Gd2SnI2 (R-3m) by r2SCAN+rVV10 -> formation energy -1.3 eV per atom
RbSr2BiO5 (Immm) by r2SCAN+rVV10 -> volume per atom 17 Å³ per atom
ZnGaPS (R3m) by HSE06 -> theoretical lowest direct bandgap 2.90 eV
Pt2Sc2O7 (Fd-3m) by r2SCAN, Reuss's bound at 300 K -> r2SCAN-calculated K_Reuss at room temperature 217.1 GPa
Sc2OSe2 (C2/m) by r2SCAN -> mass density 4.32 g/cc, energy relative to competing phases 44 meV atom⁻¹, cohesive energy Ec 5.74 eV per atom
Al8SbAs7 (F-43m), temperature: 300, grain: 2 by r2SCAN -> phonon thermal conductivity along the c axis at room temperature from r2SCAN Boltzmann transport calculations 57.08 W m-1 K-1
wurtzite CdO (P63mc) by HSE06 -> largest eigenvalue of the κl tensor at room temperature (HSE06 + BTE) 24.49 W m-1 K-1
MgZn3Te4 (P-43m) by r2SCAN -> mass density 5.08 g/cc, energy relative to competing phases 16 meV atom⁻¹, cohesive energy Ec 2.58 eV per atom
Mn2Pd4AlSn (11-20) (R-3m) by r2SCAN -> work function 4.5 eV
CuMg2GaSe4 (I-42m) by HSE06 -> theoretical Eg 2.2 eV
NiV2O6 (110) (P21/c) by r2SCAN+U -> surface energy 0.6 J/m²
Ba3TaO6 (C2/m) by Meep, on r2SCAN -> polarization extinction ratio (PER) of the wire grid at 365 nm 0.1 dB, WGP transmittance at 365 nm 96 %
HgIn4Te3 (C2/m) by r2SCAN -> mass density 6.05 g/cc, energy relative to competing phases 90 meV atom⁻¹, cohesive energy Ec 2.38 eV per atom
Sc5Zr5Ga6 (Amm2) by r2SCAN, from the optical spectrum -> plasma frequency of the conduction electrons 1.51 eV
Li2SrSiTe4 (I-42m) by strained cells' levels (r2SCAN, without spin-orbit coupling) -> hole deformation potential Ξh 0.7 eV
HgZn3Se4 (Pmn21) by HSEsol -> static k value 10
HfZr2N4 (Pnma) by r2SCAN -> mass density 8.47 g/cc, energy relative to competing phases 50 meV atom⁻¹, cohesive energy Ec 7.05 eV per atom
Fe7Co2 (P-3m1) by r2SCAN -> photon-energy span of the hyperbolic band 0.00 eV, chroma √(a*² + b*²) 4, lightness index L* 79, a* -1, b* (yellowness/blueness) 4, smallest eigenvalue of the plasma frequency tensor 5.90 eV
Cd2Si2AsP3 (C2) by r2SCAN, without spin-orbit coupling, over all directions -> effective mass of electrons 0.37 m_0
Sr3LuIrO6 (11-20) (R-3c) by r2SCAN -> surface energy 1.0 J/m²
Ta3Mo5 (P4/mmm) by r2SCAN -> volume per atom 16 Å³ per atom
CrAu4 (I4/m) by r2SCAN -> formation energy -0.1 eV per atom
Sc2In2Se (R-3m) by r2SCAN -> volume per atom 24 Å³ per atom
SrZnGa (Imm2) by r2SCAN -> theoretical Eg 0.0 eV
RaSnO3 (R-3m) by r2SCAN -> formation energy -2.3 eV per atom
ZnTi4N3 (10-10) (P63/mmc) by r2SCAN -> work function 3.2 eV
dolomite-type BaTi(BO3)2 (R-3) by HSE06 -> magnetic moment per atom 0.0 Bohr magnetons per atom
Sr2Ta5O9 (P4/mmm) by r2SCAN -> volume per atom 13 Å³ per atom
Ta5Nb5Mo2 (C2/m) by r2SCAN -> magnetic moment per atom 0.0 Bohr magnetons per atom
Ti2VO4 (Imma) by r2SCAN -> formation energy -2.8 eV per atom
BaZnO2 (P3121) by PBE0 -> theoretical lowest direct bandgap 4.71 eV, theoretical band gap including spin-orbit coupling 4.68 eV, mass density 5.79 g/cc, energy relative to competing phases -16 meV atom⁻¹
V7Ir (Im-3m) by r2SCAN -> volume per atom 13 Å³ per atom